DFT results

BaSr2SnN (P4/mmm); r2SCAN+rVV10; states at the Fermi level 0.70 per eV per atom
Sc4RhGa3 (Pmm2, no. 25); r²SCAN; states at the Fermi level 0.61 per eV per atom
NbNiCu (Immm, no. 71); r²SCAN; states at the Fermi level 0.70 per eV per atom
Ba5Ag2Au (C2/c); r²SCAN; states at the Fermi level 0.87 per eV per atom
PdPt2B2 (Cc, no. 9); r²SCAN; states at the Fermi level 0.14 per eV per atom
Y2HfAg (P4/mmm, no. 123); r²SCAN; states at the Fermi level 0.91 per eV per atom
Sc3AsSe2 (C2/m, no. 12); r²SCAN; states at the Fermi level 0.49 per eV per atom
SrAg5Se4 (Immm, no. 71); r²SCAN; states at the Fermi level 0.49 per eV per atom
ZrRhPt6 (P4/mmm, no. 123); r²SCAN; states at the Fermi level 0.88 per eV per atom
Ag4GeSb3Te8 (R-3m); r2SCAN+rVV10; states at the Fermi level 0.26 per eV per atom
Rh2B (Pnma, no. 62); r²SCAN; states at the Fermi level 0.77 per eV per atom
Zr5TiN6 (C2/m, no. 12); r²SCAN; states at the Fermi level 0.36 per eV per atom
Ni2Zn3In (P6/mmm, no. 191); r²SCAN; states at the Fermi level 0.45 per eV per atom
La3ZnSn (C2/m, no. 12); r²SCAN; states at the Fermi level 0.74 per eV per atom
CaPt2Al9 (I41/amd, no. 141); r²SCAN; states at the Fermi level 0.30 per eV per atom
RuZnP (Pnma, no. 62); r²SCAN; states at the Fermi level 0.31 per eV per atom
La6Ga2C (P21/c, no. 14); r²SCAN; states at the Fermi level 0.86 per eV per atom
Sc3PtGa3Ge2 (P-62m, no. 189); r²SCAN; states at the Fermi level 0.51 per eV per atom
CaYRh4Sn2 (P-6m2, no. 187); r²SCAN; states at the Fermi level 0.61 per eV per atom
Zr2NbAu (P4/mmm, no. 123); r²SCAN; states at the Fermi level 0.94 per eV per atom
TiMo2C2 (C2/c, no. 15); r²SCAN; states at the Fermi level 0.42 per eV per atom
Sr6BiSe4 (Cmcm, no. 63); r2SCAN+rVV10; states at the Fermi level 0.026 per eV per atom
La2PdAu (Amm2, no. 38); r²SCAN; states at the Fermi level 0.93 per eV per atom
La3As2Te (P-3m1, no. 164); r2SCAN+rVV10; states at the Fermi level 0.28 per eV per atom
Sr3CaIr2O9 (P21/c, no. 14); r²SCAN; states at the Fermi level 0.18 per eV per atom
Ba9Mg4H (I4/m, no. 87); r²SCAN; states at the Fermi level 0.83 per eV per atom
U3Np2P2 (C2/m, no. 12); r²SCAN; states at the Fermi level 0.81 per eV per atom
YGa5 (Cmmm, no. 65); r²SCAN; states at the Fermi level 0.38 per eV per atom
LaInGa (Imma, no. 74); r²SCAN; states at the Fermi level 0.47 per eV per atom
Hf6ZnGa (P4/mmm, no. 123); r²SCAN; states at the Fermi level 0.86 per eV per atom
Sb2Po2S (R-3m); r2SCAN+rVV10; states at the Fermi level 0.001 per eV per atom
Sr2CaZnN (P4/mmm, no. 123); r2SCAN+rVV10; states at the Fermi level 0.36 per eV per atom